Computed values

InGaZnO₄ quenched into the amorphous state at 270 K ps⁻¹, O atom (bonded to 1 In, 1 Ga and 1 Zn at 1.86 to 2.22 Å), defect-free, quenched sample 7 by LAK on r²SCAN geometries (remark: such values missed their lab check; a learned potential made the glass) -> ¹⁷O quadrupole coupling C_Q (eQV_zz/h) 3.69 MHz